First-principles data

According to r²SCAN+rVV10, C₁₈H₁₀O₄ in P1̄ has a mean Bader basin volume (C) of 9.9 Å³, a mean Bader basin volume (H) of 6.4 Å³ and a mean Bader basin volume (O) of 16.5 Å³.
At the r²SCAN+rVV10 level, Ir1 La1 Sr2 in Amm2 shows a nearest neighbours (La–Ir) of 2.92 Å and a nearest neighbours (Sr–Ir) of 3.10 Å.